Compound & Symmetry & Method & Lowest optical phonon at the zone centre (negative if imaginary) [cm⁻¹] \\
\hline
Hf3Ru2Au & P4/mmm & HSE06 & 52.53 \\
Rh3CuIn4 & P4/mmm & MACE-MPA-0 (machine-learned potential) & 53.89 \\